Calculated properties

At the r²SCAN+rVV10 level, NaNdS₂ (R3̄m) shows a density ρ of 3.99 g/cm3 and a signed distance to the hull of all other phases (positive above) of -71 meV per atom.